First-principles data

N₂H₄* → 2 NH₂* on Cp-precovered Ir(211) (1.6 Cp/nm²), 1.82 nm² of surface per periodic cell by r2SCAN+rVV10//rev-vdW-DF2 (remark: the same calculation in rev-vdW-DF2 missed its lab check on clean surfaces' barriers) → activation barrier from the adsorbed reactant 0.26 eV, reverse activation barrier from the separately adsorbed products 2.89 eV
the reaction MoCp2Cl2* → MoCpCl2* + (Cp)* on Mo(110) precovered with 14.3 Al per nm², 1.75 nm² cell by harmonic transition-state theory on optB88-vdW//rev-vdW-DF2 (remark: the same calculation in rev-vdW-DF2 missed its lab check on clean surfaces' barriers; only an estimate, as no saddle converged; may be too fast, as any rise to the separated fragments isn't counted) → log10 of the forward rate constant in s⁻¹ (200 °C) 2.9, log10 of the forward rate constant in s⁻¹ (300 °C) 4.6, log10 of the forward rate constant in s⁻¹ (400 °C) 5.8, log10 of the reaction probability per collision from the gas (300 °C) 0.0
the product complex of the gas-phase ligand exchange WOF4 + SiH(CH3)3 → WH(O)F3 + SiF(CH3)3, singlet by ωB97M-V//ωB97X-D3(BJ) (remark: not checked against measurements) → enthalpy at 298 K relative to the separated reactants -73.1 kJ/mol
non-crystalline Ga₂O₃, reaction Ga-O + HCl → Ga-Cl + H-O of one molecule with one Ga-O bond, one bond chosen as representative, 2.01 Å long, coordination 6 O at the attacked Ga and 3 Ga at the leaving O, angles to the bond at that O 107° and 131° by r2SCAN on r2SCAN+rVV10 geometries (remark: the same calculation in r2SCAN+rVV10 missed its lab check on reaction energies; a learned potential made the glass; other bonds change too; the search is unsure in glasses with a metal; the molecule falls apart with no barrier) → reaction energy (from the free gas and the empty glass, negative if favourable) 1.06 eV
freestanding (001)-oriented Hf₀.₅Zr₀.₅O₂ thin film 6 cation layers thick, cut from the ferroelectric orthorhombic Pca2_1 phase, polar axis c, Hf and Zr in alternating planes, 1×2 cell, with 2 OH⁻ on the positive face and 2 H⁺ on the negative face, doped with 2 In for Hf and 1 O vacancy per 53 Å² cell, dopants in the middle layers by LDA on r2SCAN+rVV10 geometries (remark: not checked against measurements; includes a rearrangement of a face) → solution energy (taking up bixbyite In2O3 and giving off monoclinic HfO2) 0.262 eV per In
the aqueous cleavage of the Si-O bond of Si(OH)3-OC(O)CH3 (a cluster model of deposited SiO2) by HF2⁻, 3 further explicit waters, etchant at 1 mol/L, associative path by LC-ωPBE-D3(BJ)/SMD//B3LYP-D4 (remark: this method missed its lab check) → Gibbs energy of the reactant complex relative to the separated reactants (25 °C) 12.6 kJ/mol, Gibbs energy of the first transition state relative to the separated reactants (Si-F forms and H transfer, 25 °C) 35.2 kJ/mol, Gibbs energy of the intermediate relative to the separated reactants (adduct, 25 °C) 3.9 kJ/mol, Gibbs energy of the second transition state relative to the separated reactants (Si-O breaks and H transfer, 25 °C) 15.9 kJ/mol, Gibbs energy of the product complex relative to the separated reactants (25 °C) -13.4 kJ/mol
amorphous multicomponent oxide with In, Ga and Zn cations in a mole ratio of 1:1:4, 48 Zn atoms, non-defective cell, melt-quench realization 6 by r2SCAN with semicore states (remark: such values missed their lab check; a learned potential made the glass) → mean size of the quadrupole coupling C_Q of ⁶⁷Zn (over all) 19.8 MHz, mean size of the quadrupole coupling C_Q of ⁶⁷Zn (over the 43 bonded to 4 O) 19.9 MHz, mean size of the quadrupole coupling C_Q of ⁶⁷Zn (over the 5 bonded to 5 O) 18.5 MHz
near-interfacial V_O in an amorphous Al₂O₃/SiO₂ bilayer, both layers amorphous, 2.6 Å into the amorphous Al2O3 from interface 1, total charge 0, reaction: the O vacancy + H2 → 2 H on its cations by RPBE + transition-state theory with a kT/h prefactor (remark: one path at one site in one model; not checked against measurements) → log10 of the zero-point-corrected forward rate per second (at 125 °C) 10.2, log10 of the zero-point-corrected forward rate per second (at 400 °C) 11.5, log10 of the zero-point-corrected reverse rate per second (at 125 °C) -12.5, log10 of the zero-point-corrected reverse rate per second (at 400 °C) -1.9
diamond-cubic Ge (Fd-3m), N on Ge's site next to Sn on Ge's site, in its lowest form at each charge by DD-r2SCAN → transition level above valence band (+1/0) 0.17 eV, pressure coefficient of the transition level's height above the valence band (+1/0) 12 meV/GPa, pressure coefficient of the transition level's depth below the conduction band (+1/0) 36 meV/GPa
titanium monocarbide (TiC) (Fm3̄m, No. 225), N at an interstitial site, preferred site, N from NH₃ with H₂ evolution by r2SCAN+rVV10 on rescaled r2SCAN geometries (remark: not checked against measurements; the lowest interstitial has a host atom off its site, which may take a high barrier to reach; in the undisturbed crystal it would dissolve less, bind to vacancies much more strongly and perhaps move faster) → solution energy (without zero-point energy) 2.02 eV, solution energy (with zero-point energy from r2SCAN) 1.60 eV
alpha-quartz germanium oxide, Mg atom occupying a Ge lattice site, charge +1, spin 3/2, about C2 symmetry, nucleus: Ge with 4 O at 1.72 to 1.82 Å, 1.82 Å from the atom with the most spin, mean of 2 alike by r2SCAN on HSE06 geometries (remark: a lower, rearranged state exists; the ground state is unsure; the isotropic part lacks core polarization) → isotropic ⁷³Ge hyperfine coupling a 5.05 MHz, axial ⁷³Ge hyperfine coupling b (A∥ = a + 2b) 0.15 MHz
dimerized Si₀.₅Ge₀.₅(100)-(2×1) with all dimer atoms singly capped by chlorine, etch step (*Ge)(*Si)GeCl2 + H(g) → (*Ge)GeHCl2 + *Si• (H• breaking the Ge-Si back bond, from the Ge side; once the site has reacted with 1 Cl2), at a site with one Ge that starts bonded to Cl at 2.18, Cl at 2.27, Si at 2.44 and Ge at 2.52 Å, whose 2.44 Å bond breaks, 1.22 nm² cell by transition-state theory on HSE06-D3(BJ)//r2SCAN+rVV10 (remark: this method missed its lab check on barriers; a lower path may exist; for an etchant aimed at that atom, though a free one may go elsewhere; includes the strain of a crowded layer; one random arrangement of the alloy; semilocal DFT tends to lower or remove radicals' barriers) → log10 of the rate of crossing the barrier in s⁻¹ (from the gas at 1 Torr, per free site, 25 °C) 3.3, log10 of the rate of crossing the barrier in s⁻¹ (from the gas at 1 Torr, per free site, 250 °C) 4.2, log10 of the rate of crossing the barrier in s⁻¹ (from the gas at 1 Torr, per free site, 600 °C) 4.8
complex of one oxygen vacancy and 2 hydrogen atoms near the interface of amorphous Al₂O₃ with the β-Ga₂O₃(2̄01) substrate, 3.1 Å into the a-Al₂O₃ from interface 1 by HSE06 (remark: one site in one model; a lower structure may be missing; its depth differs with its charge; not checked against measurements) → binding energy (positive if bound) relative to 2 free H atoms (charge +2 before and after) 4.74 eV, binding energy (positive if bound) relative to 2 free H atoms (Fermi level at the CBM of β-Ga2O3) 4.74 eV
Si(100)(2×1) with 0.5 ML NH₂ and 0.5 ML H paired on each dimer, with NH₂ confined to one side of the row, F atom (in C5H2F6O2; bonded to C; one of 6 alike) of reacted hexafluoroacetylacetone (enol) (inserted into a surface Si-Si bond), θ = 0.85 nm⁻² by r2SCAN ΔSCF on r2SCAN+rVV10 geometries (remark: its lab check passed, but had no case like this; other products may be lower) → core-level F 1s binding energy (from the vacuum level of the adsorbate-free surface, calibrated to one measured line) 692.20 eV
purple gold (AuAl₂) (Fm3̄m, No. 225), complex of a vacant Al site and O at an interstitial site by r²SCAN (remark: not checked against measurements; a lower pair with a displaced host atom isn't counted; a host atom left its site as it relaxed; only metastable, as the same atoms are lower as a pair) → formation energy relative to that of O's most stable site (extreme Au-rich limit, where a native defect costs no energy) 1.21 eV, formation energy relative to that of O's most stable site (extreme Al-rich limit, where a native defect costs no energy) 2.80 eV, formation energy relative to that of O's most stable site (chemical potentials midway between their two extremes) 1.68 eV
clean Cu(111), surface Cu atom (bonded to 9 Cu, and to Pt of the adsorbate; 0.1 Å above the adsorbate-free surface's top heavy atom; one of 3 alike) beside the adsorbed product of the step Pt(MeCp)Me3 → Pt(MeCp)Me2* + Me*, θ = 1.14 nm⁻² by r2SCAN+rVV10 (remark: the product may have lower forms) → shortest bond length Cu-Cu 2.48 Å, longest bond length Cu-Cu 2.57 Å, bond length Cu-Pt (to the adsorbate) 2.69 Å
β-Si₃N₄(0001) covered with NH₂ (6.0 nm⁻²) and NH (6.0 nm⁻²), band of the bend of CH bonded to two C and Ru (the 5th highest in wavenumber of 7 such; one mode per cell) at the reacting site after the step Ru(chd)(CO)3 → Ru(chd)(CO)2* + CO (chd = 1,3-cyclohexadiene), cell covering 1.5 square nanometres by PBEsol (remark: such values missed their lab check in r2SCAN+rVV10; the product may have lower forms) → harmonic wavenumber 971 cm-1
Q³ α-cristobalite SiO₂(101) surface (4.9 SiOH nm⁻²), band of the antisymmetric C-H stretch of CH3 bonded to Si (6 modes per cell) at the reacting site before the step O-SiMe3* + SiH(NMe2)3 → O-SiH(NMe2)2* + SiMe3(NMe2) (earlier: SiMe3(NMe2) binds at O-H and loses NMe2 as HNMe2), cell covering 1.6 square nanometres by r2SCAN+rVV10 (remark: such values missed their lab check in r2SCAN+rVV10) → harmonic wavenumber of the band's lowest mode 3089 cm-1, harmonic wavenumber of the band's highest mode 3098 cm-1, harmonic wavenumber (as seen by a field normal to the surface) 3097 cm-1, harmonic wavenumber (as seen by a field parallel to the surface) 3091 cm-1
nickel monoaluminide (NiAl) (Pm3̄m, No. 221), Sb atom occupying an Al lattice site by r²SCAN (remark: not checked against measurements) → solution energy (against bulk Sb and bulk Al) 2.19 eV
surface reaction CH₃Br(ads) → CH₃(ads) + Br(ads) on the Mo/N-terminated (001) plane of β-Mo₂N by rev-vdW-DF2 (remark: not checked against measurements) → reaction energy (each species adsorbed separately) -2.00 eV
zinc-blende gallium(III) phosphide (F4̄3m, No. 216), Tc atom occupying a Ga lattice site, energetically preferred configuration in each charge state by HSE06 (remark: not checked against measurements) → change in formation energy at a hydrostatic volume change of -1.5% (charge -1, Fermi level at the valence band top) -21 meV, change in formation energy at a hydrostatic volume change of +1.5% (charge -1, Fermi level at the valence band top) 20 meV, change in formation energy at -2% biaxial strain in the (001) plane in the most favourable orientation (charge -1, Fermi level at the valence band top) -174 meV, change in formation energy at +2% biaxial strain in the (001) plane in the most favourable orientation (charge -1, Fermi level at the valence band top) -178 meV, change in formation energy at -1% strain under uniaxial stress along [110] in the most favourable orientation (charge -1, Fermi level at the valence band top) -86 meV
lone In adatom on stepped Pd(111) at the B step (triangular microfacet) by transition-state theory on RPBE with PBEsol's prefactor (remark: the same calculation in r2SCAN+rVV10 missed its lab check on barriers; the slab's magnetism may be an artefact; only a scale, as the barrier is under 3 kT) → rate per path of hopping on the terrace (100 °C) 1.2e+11 s⁻¹, rate per path of hopping on the terrace (250 °C) 2.4e+11 s⁻¹, rate per path of hopping on the terrace (400 °C) 3.5e+11 s⁻¹
amorphous InGaZnO₄ surface at a coverage of 6.9 OH per nm², surface O atom (bonded to Ga, and to Si of the adsorbate; 0.4 Å above the adsorbate-free surface's top heavy atom) beside the adsorbed product of the step O-SiHCl2* + H2O → O-SiHCl(OH)* + HCl (earlier: SiHCl3 binds at O-H and loses Cl as HCl), θ = 0.86 nm⁻² by HSE06 ΔSCF on r2SCAN+rVV10 geometries (remark: its lab check passed, but had no case like this; one small patch, and a learned potential made the glass; the surface is metastable, as it has a lower form; the product may have lower forms) → core-level O 1s binding energy (from the vacuum level of the adsorbate-free surface, calibrated to one measured line) 536.13 eV, core-level O 1s binding-energy shift (relative to the substrate's own line) 1.60 eV
rock salt Zn0.67Mg0.33O with In on 8.33% of the cation sites and compensating vacancies on 4.17% of the cation sites, stress-free, one quasi-random Zn26Mg16In4O48 cell by r2SCAN+rVV10 → volume per cation site 19.43 Å³